First-principles data

DFT-PBEsol run on BFe2 (No. 140), point defect V_B^0, 24-atom supercell finished: mean density of states in a window of roughly ±0.4 eV centred on EF = 0.914 states/eV per atom, DOS spin polarization near EF = -0.68 %, total spin magnetic moment of the cell = 26.76 μ_B, largest single-site spin moment (m_max) = 1.817 μ_B
revPBE run on O6ReW (No. 123) (remark: doubtful) finished: mean density of states in a window of roughly ±0.4 eV centred on EF = 0.166 states/eV per atom
DFT-r2SCAN run on HfTiGe2Si2 (F222) finished: mean density of states in a window of roughly ±0.4 eV centred on EF = 0.333 states/eV per atom
DFT-r2SCAN run on LiSb (No. 123), point defect H_i^0, 32-atom supercell (remark: doubtful) finished: mean density of states in a window of roughly ±0.4 eV centred on EF = 0.298 states/eV per atom
DFT-PBEsol run on NNbTa (No. 129) finished: mean density of states in a window of roughly ±0.4 eV centred on EF = 0.581 states/eV per atom
DFT-PBEsol run on CN4Ti4V (No. 160), point defect O_N (site 3 of 4), O doping level: 8.33% finished: mean density of states in a window of roughly ±0.4 eV centred on EF = 0.481 states/eV per atom, DOS spin polarization near EF = 8.26 %, total spin magnetic moment of the cell = 1.674 μ_B, largest single-site spin moment (m_max) = 0.584 μ_B
GFN1-xTB (tight binding) run on CSi9 (No. 119), point defect P_Si (site 1 of 5), 1 out of 45 finished: mean density of states in a window of roughly ±0.4 eV centred on EF = 0.116 states/eV per atom
MS2 run on Al7Ni6Ru (No. 123) finished: mean density of states in a window of roughly ±0.4 eV centred on EF = 0.436 states/eV per atom
DFT-PBE run on Ge3C (P3m1), neutral Ge vacancy (next to 3 C), 36-atom cell finished: mean density of states in a window of roughly ±0.4 eV centred on EF = 0.199 states/eV per atom
AM05 run on ZrTi2VSi4 (Pmmm) finished: mean density of states in a window of roughly ±0.4 eV centred on EF = 0.613 states/eV per atom
DFT-PBE run on ordered Ge0.375Sn0.5Si0.125 (No. 8) finished: mean density of states in a window of roughly ±0.4 eV centred on EF = 0.134 states/eV per atom, formation energy referenced to the Cm phases of Ge3Si5 and Ge3Sn5 = 33.97 meV/atom
DFT-PBEsol run on C3HfNZr3 (No. 160) finished: mean density of states in a window of roughly ±0.4 eV centred on EF = 0.182 states/eV per atom
DFT (LDA) run on CCa2Si3 (No. 155), point defect V_Ca^0 (next to 4 C, 6 Ca and 10 Si), 24-atom supercell finished: mean density of states in a window of roughly ±0.4 eV centred on EF = 0.308 states/eV per atom
RPBE run on Al2CaSi2 (No. 164), point defect Ga_Al, Ga doping level: 8.33% finished: mean density of states in a window of roughly ±0.4 eV centred on EF = 0.137 states/eV per atom
DFT-r2SCAN run on ordered Sn0.2Ge0.4Si0.4 (No. 160) finished: mean density of states in a window of roughly ±0.4 eV centred on EF = 0.050 states/eV per atom
DFT-PBE run on Ta3AlC2 (P63/mmc) finished: mean density of states in a window of roughly ±0.4 eV centred on EF = 0.189 states/eV per atom